Calculated properties

With DFT-r2SCAN, we obtain for CuO₁₀P₂Ti₂ (#14) (at 600 kelvin) a lattice thermal conductivity along the a axis within a single 100 nm grain of 2.1 W/m-K, a lattice thermal conductivity κL of an individual 100 nm crystallite along the b axis of 2.2 W/m-K and a lattice thermal conductivity along the c axis within a single 100 nm grain of 1.9 W/m-K.